Calculated properties

compound, space group, system, theory, WF [eV]
IrPtSc2(110) slab, P4/mmm, film 6.8 angstroms in thickness, LDA, 3.90